Simulation summary

R3m InGaZnO4 with 11.1% of the Ga atoms replaced by Sb (1.4×10²¹ cm⁻³), non-SOC calculation, crystal with distinct Ga and Zn layers, ordered array of charge-neutral dopants, local symmetry Cs, undoped lattice constants from r2SCAN by r²SCAN (remark: not checked against measurements; another form is close in energy, and other methods may prefer it) => calculated mean position of the Sb s gap level above E_VBM 1.65 eV, calculated lower edge of the Sb s gap level relative to the VBM 1.46 eV, calculated top of the Sb s level in the gap above the valence band edge 1.75 eV, percentage occupation of the Sb s level in the gap 100 %, share on Sb of the Sb s level in the gap 30 %